With r²SCAN ΔSCF on r²SCAN+rVV10 geometries, we obtain for a surface Cu atom (bonded to 8 Cu, and to Cl and Mo of the adsorbate; level with the adsorbate-free surface's top heavy atom) beside intact adsorbed MoO2Cl2 on uncovered (100) face of copper (coverage 0.99 × 10¹⁴ cm⁻²) (remark: its lab check passed, but had no case like this; at best metastable, as a reacted form is lower) a Cu 2p3/2 core-level binding energy (CLBE, Fermi-level reference, aligned to one measured peak) of 932.75 eV, a ΔBE(Cu 2p3/2) vs. the substrate peak of -0.05 eV, an initial-state contribution to the Cu 2p3/2 core-level shift relative to the substrate peak of 0.00 eV and a Cu 2p3/2 final-state shift vs. the substrate line of -0.05 eV.